DFT results

Formula, Space group, Case, Functional, Remark, Volume per atom [Å³ per atom]
NaBiH6, "R-3, No. 148", +1.5% biaxial strain in the (0001) plane, GGA-PBE, doubtful, 14.2